r2SCAN with spin–orbit coupling gives holes in CuGaS₂ in No. 31 (remark: The undoped crystal's own electrons and holes change the coefficient by 10 μV/K or more up to 10¹⁹ per cm³ at 300 K, up to 10²⁰ at 600 K and up to 10²⁰ at 900 K, and the second set's often at heavier doping and lower temperature too. Those values, of which some even have their sign reversed, hang on the gap, and on giving electrons and holes the same relaxation time. r2SCAN can close a real gap. HSE06 gives these bands a gap of 0.73 eV) a S (900 K, doping 1e+18 cm⁻³) of -31 uV/K, a S (900 K, doping 1e+19 cm⁻³) of -9 uV/K, a S (900 K, doping 1e+20 cm⁻³) of 134 uV/K and a S (900 K, doping 1e+21 cm⁻³) of 64 uV/K.
HSE06 with spin–orbit coupling gives electrons in InF2 in C2/c a S (900 K, doping 1e+18 cm⁻³) of -553 uV/K, a S (900 K, doping 1e+19 cm⁻³) of -356 uV/K and a S (900 K, doping 1e+20 cm⁻³) of -171 uV/K.
HSE06 with spin–orbit coupling predicts that electron carriers in Ba₂AuInO₄ in No. 123 has a S (900 K, doping 1e+18 cm⁻³) of -698 uV/K, a S (900 K, doping 1e+19 cm⁻³) of -500 uV/K, a S (900 K, doping 1e+20 cm⁻³) of -304 uV/K and a S (900 K, doping 1e+21 cm⁻³) of -123 uV/K.
r2SCAN with spin–orbit coupling predicts that electron carriers in CuSiAsS in No. 160 (remark: The undoped crystal's own electrons and holes change the coefficient by 10 μV/K or more up to 10¹⁹ per cm³ at 600 K and up to 10¹⁹ at 900 K, and the second set's often at heavier doping and lower temperature too. Those values hang on the gap, and on giving electrons and holes the same relaxation time. r2SCAN usually makes a gap too narrow. HSE06 gives these bands a gap of 0.99 eV) has a S (900 K, doping 1e+18 cm⁻³) of -180 uV/K, a S (900 K, doping 1e+19 cm⁻³) of -244 uV/K, a S (900 K, doping 1e+20 cm⁻³) of -258 uV/K and a S (900 K, doping 1e+21 cm⁻³) of -120 uV/K.
r2SCAN with spin–orbit coupling predicts that holes in MgAl₂Se₄ in No. 166 has a S (900 K, doping 1e+18 cm⁻³) of 685 uV/K, a S (900 K, doping 1e+19 cm⁻³) of 488 uV/K, a S (900 K, doping 1e+20 cm⁻³) of 298 uV/K and a S (900 K, doping 1e+21 cm⁻³) of 152 uV/K.
HSE06 with spin–orbit coupling gives electron carriers in CaB₂C₂ in No. 140 a S (900 K, doping 1e+18 cm⁻³) of -491 uV/K, a S (900 K, doping 1e+19 cm⁻³) of -448 uV/K, a S (900 K, doping 1e+20 cm⁻³) of -258 uV/K and a S (900 K, doping 1e+21 cm⁻³) of -108 uV/K.
HSE06 with spin–orbit coupling gives electrons in β-GaS in P63/mmc a S (900 K, doping 1e+18 cm⁻³) of -684 uV/K, a S (900 K, doping 1e+19 cm⁻³) of -486 uV/K, a S (900 K, doping 1e+20 cm⁻³) of -291 uV/K and a S (900 K, doping 1e+21 cm⁻³) of -118 uV/K.
HSE06 with spin–orbit coupling predicts that electrons in Sr3Al2Si2 in Immm has a S (900 K, doping 1e+18 cm⁻³) of -7 uV/K, a S (900 K, doping 1e+19 cm⁻³) of -7 uV/K, a S (900 K, doping 1e+20 cm⁻³) of -6 uV/K and a S (900 K, doping 1e+21 cm⁻³) of -4 uV/K.
HSE06 with spin–orbit coupling predicts that electron carriers in SrAl₂SiO₃N₂ in No. 19 has a S (900 K, doping 1e+18 cm⁻³) of -517 uV/K, a S (900 K, doping 1e+19 cm⁻³) of -321 uV/K and a S (900 K, doping 1e+20 cm⁻³) of -143 uV/K.
r2SCAN with spin–orbit coupling gives electron carriers in C-type Sc₂O₃ a S (900 K, doping 1e+18 cm⁻³) of -654 uV/K, a S (900 K, doping 1e+19 cm⁻³) of -456 uV/K, a S (900 K, doping 1e+20 cm⁻³) of -262 uV/K and a S (900 K, doping 1e+21 cm⁻³) of -94 uV/K.
HSE06 with spin–orbit coupling predicts that electron carriers in La₃MgAlS₇ in No. 173 has a S (900 K, doping 1e+18 cm⁻³) of -656 uV/K, a S (900 K, doping 1e+19 cm⁻³) of -458 uV/K, a S (900 K, doping 1e+20 cm⁻³) of -263 uV/K and a S (900 K, doping 1e+21 cm⁻³) of -95 uV/K.
HSE06 with spin–orbit coupling predicts that holes in BeCdSi2As4 in I-4 has a S (900 K, doping 1e+18 cm⁻³) of 662 uV/K, a S (900 K, doping 1e+19 cm⁻³) of 466 uV/K, a S (900 K, doping 1e+20 cm⁻³) of 281 uV/K and a S (900 K, doping 1e+21 cm⁻³) of 136 uV/K.
r2SCAN with spin–orbit coupling gives holes in ZnSn₂F₆ in No. 14 a S (900 K, doping 1e+18 cm⁻³) of 802 uV/K, a S (900 K, doping 1e+19 cm⁻³) of 604 uV/K, a S (900 K, doping 1e+20 cm⁻³) of 406 uV/K and a S (900 K, doping 1e+21 cm⁻³) of 206 uV/K.
r2SCAN with spin–orbit coupling predicts that holes in TaNbO₅ in No. 9 has a S (900 K, doping 1e+18 cm⁻³) of 822 uV/K, a S (900 K, doping 1e+19 cm⁻³) of 624 uV/K, a S (900 K, doping 1e+20 cm⁻³) of 426 uV/K and a S (900 K, doping 1e+21 cm⁻³) of 233 uV/K.
r2SCAN with spin–orbit coupling gives holes in ZnTiTeO₆ in No. 163 (remark: The holes are so heavy that they may hop rather than move in bands, which the calculation assumes) a S (900 K, doping 1e+18 cm⁻³) of 887 uV/K, a S (900 K, doping 1e+19 cm⁻³) of 689 uV/K, a S (900 K, doping 1e+20 cm⁻³) of 490 uV/K and a S (900 K, doping 1e+21 cm⁻³) of 291 uV/K.
HSE06 with spin–orbit coupling gives holes in Ca₂AgScTe₄ in No. 10 a S (900 K, doping 1e+18 cm⁻³) of 265 uV/K, a S (900 K, doping 1e+19 cm⁻³) of 393 uV/K, a S (900 K, doping 1e+20 cm⁻³) of 218 uV/K and a S (900 K, doping 1e+21 cm⁻³) of 91 uV/K.